First-principles data

DFT (r2SCAN) gives Rh2GeSb (P21/m) a shear modulus of 74.8 GPa, a Young's modulus of 194 GPa, a Poisson ratio of 0.30, a density of 9.80 g/cm³, a hydrostatic bulk modulus of 159 GPa and a universal anisotropy index of 0.34.